DFT results

Formula & Symmetry & Theory & Result \\
\hline
thallium manganese fluoride (TlMnF$_6$) & P$\bar{1}$ & r2SCAN+U & electron effective mass m$_e$* at 8° to [10$\bar{1}$] 1.4 mₑ; electron effective mass at 7° from the b axis 1.9 mₑ; electron effective mass m$_e$* at 13° to [1$\bar{1}$1] 4.6 mₑ \\
Cs$_4$MgCdPb$_2$ intermetallic & C2/m & DFT (r2SCAN) & conduction-band effective mass at 3° from the normal to the (001) plane 0.44 mₑ; electron effective mass m$_e$* along the b direction 0.47 mₑ; electron effective mass at 3° from the a axis 0.61 mₑ \\
rubidium erbium zinc sulfide (RbErZnS$_3$) & Cmcm & r2SCAN+rVV10 & m$_e$* along a 0.30 mₑ; electron effective mass along [001] 1.4 mₑ; electron effective mass m$_e$* along the b direction 1.4 mₑ \\
Zr2Te4O11Cl2 & P-1 & r2SCAN+rVV10 & electron effective mass m$_e$* at 9° to [101] 1.3 mₑ; electron effective mass m$_e$* at 10° to [1$\bar{1}$$\bar{1}$] 1.7 mₑ; electron effective mass m$_e$* at 9° to [110] 3.1 mₑ \\
In$_2$MoSbO$_8$ & Cmmm & r2SCAN+U & m$_e$* along a 1.7 mₑ; electron effective mass along [001] 2.3 mₑ; electron effective mass m$_e$* along the b direction 3.3 mₑ \\
CsLaGe$_2$O$_6$ & C2/c & DFT (r2SCAN) & electron m* at 3° relative to the c axis 0.41 mₑ; m$_n$* at 3° to the bc-plane normal 0.60 mₑ; electron effective mass m$_e$* along the b direction 0.61 mₑ \\
Ta$_3$TeI$_4$Br$_3$ & P3m1 & r2SCAN+rVV10 & m$_n$* parallel to the (001) plane 5.1 mₑ; electron effective mass along [001] 0.92 mₑ \\
Sr$_2$CmNbO$_6$ & P2$_1$/c & DFT (r2SCAN) & electron effective mass m$_e$* along the b direction 0.91 mₑ; electron effective mass at 12° from the a axis 1.2 mₑ; conduction-band effective mass at 12° from the normal to the (001) plane 1.5 mₑ \\
potassium sodium mercury sulfide (KNaHgS$_2$) & Cmme & r2SCAN+rVV10 & electron effective mass m$_e$* along the b direction 0.27 mₑ; electron effective mass along [001] 0.54 mₑ; m$_e$* along a 0.70 mₑ \\
K2LiSbBr6 & R-3 & r2SCAN+rVV10 & m$_n$* parallel to the (001) plane 0.99 mₑ; electron effective mass along [001] 0.88 mₑ \\
BaLa3Ni2O8 & Amm2 & r2SCAN+U & electron effective mass m$_e$* along the b direction 0.17 mₑ; m$_e$* along a 2.7 mₑ \\
Dy$_2$O$_2$Te & I4/mmm & DFT (r2SCAN) & m$_n$* parallel to the (001) plane 1.2 mₑ \\
orthorhombic LiBH$_4$ & - & DFT (r2SCAN) & electron effective mass m$_e$* along the b direction 0.91 mₑ; m$_e$* along a 1.6 mₑ; electron effective mass along [001] 2.9 mₑ \\
sodium manganese titanium selenide (Na$_3$MnTi$_2$Se$_6$) & P$\bar{1}$ & DFT (r2SCAN) & electron effective mass m$_e$* at 3° to [1$\bar{1}$0] 0.82 mₑ; electron effective mass m$_e$* at 17° to [11$\bar{1}$] 3.5 mₑ; electron m* at 8° relative to the c axis 5.6 mₑ \\
Tl$_3$PO$_4$ & P6$_3$ & DFT (r2SCAN) & m$_n$* parallel to the (001) plane 0.77 mₑ; electron effective mass along [001] 0.43 mₑ \\
strontium lead tin selenide (Sr$_2$PbSnSe$_4$) & P2/m & r2SCAN+rVV10 & electron effective mass m$_e$* along the b direction 0.20 mₑ; m$_e$* along a 0.20 mₑ; conduction-band effective mass normal to the (001) plane 0.72 mₑ \\